{"compound": "Cr2CuAs2", "space_group": "Cmcm", "method": "r2SCAN+rVV10", "mass density [g/cm3]": 6.87, "energy relative to the most stable decomposition products [meV atom⁻¹]": 57, "cohesive energy of the solid [eV atom⁻¹]": 3.82, "total density of states (TDOS) at EF [per eV per atom]": 0.26}
{"compound": "Cr3FeNiSiC", "space_group": "F-43m", "method": "r²SCAN", "mass density [g/cm3]": 6.77, "energy relative to the most stable decomposition products [meV atom⁻¹]": 35, "cohesive energy of the solid [eV atom⁻¹]": 4.73, "total density of states (TDOS) at EF [per eV per atom]": 0.65}
{"compound": "NiAs2S4", "space_group": "P21/c", "method": "r2SCAN+rVV10", "mass density [g/cm3]": 3.84, "energy relative to the most stable decomposition products [meV atom⁻¹]": 136, "cohesive energy of the solid [eV atom⁻¹]": 3.49}
{"compound": "CuAuCdO", "space_group": "Pmma", "method": "r²SCAN", "mass density [g/cm3]": 10.08, "energy relative to the most stable decomposition products [meV atom⁻¹]": 202, "cohesive energy of the solid [eV atom⁻¹]": 3.26, "total density of states (TDOS) at EF [per eV per atom]": 0.17}
{"compound": "Re3Co", "space_group": "Pm-3n", "method": "PBEsol", "mass density [g/cm3]": 18.93, "energy relative to the most stable decomposition products [meV atom⁻¹]": 183, "total density of states (TDOS) at EF [per eV per atom]": 0.62}
{"compound": "CaIn3Ge4", "space_group": "P-3m1", "method": "r²SCAN", "mass density [g/cm3]": 5.58, "energy relative to the most stable decomposition products [meV atom⁻¹]": 66, "cohesive energy of the solid [eV atom⁻¹]": 3.26, "total density of states (TDOS) at EF [per eV per atom]": 0.13}
{"compound": "ScRhCu2", "space_group": "P2/m", "method": "r²SCAN", "mass density [g/cm3]": 8.12, "energy relative to the most stable decomposition products [meV atom⁻¹]": 48, "cohesive energy of the solid [eV atom⁻¹]": 4.80, "total density of states (TDOS) at EF [per eV per atom]": 0.31}
{"compound": "CrRuO5", "space_group": "P2_1/c", "method": "r2SCAN+rVV10", "mass density [g/cm3]": 5.51, "energy relative to the most stable decomposition products [meV atom⁻¹]": 79, "cohesive energy of the solid [eV atom⁻¹]": 4.95, "total density of states (TDOS) at EF [per eV per atom]": 0.39}